compound  space group  functional  cell volume per atom [Å3/atom]
tetragonal CaLa₃Ga₄  P4/mmm, No. 123  r²SCAN  26.3